Computed values

Formula, Case, Functional, Result
gaseous PF2Br⁺, "doublet, cation of: bromodifluorophosphine", ωB97X-D3(BJ), P(center)–F(ligand) distance 1.519 Å; r(P-Br) 2.091 Å; Br–P–F angle 111 °; bond angle ∠(F–P–F) 105 °
gaseous PF3, name: phosphorus trifluoride, ωB97X-D3(BJ), P(center)–F(ligand) distance 1.576 Å; bond angle ∠(F–P–F) 98 °